## C₈H₂₀N₁₀Ni (space group P2₁/c, No. 14)
r2SCAN+rVV10 results
electron mass (at 4° from the normal to the ab plane): 21 m_e

## C₄H₁₀AuO₂PSe₂ (space group Iba2, No. 45)
r2SCAN+rVV10 results
electron mass (along c): 2.5 m_e
electron mass (along a): 5.5 m_e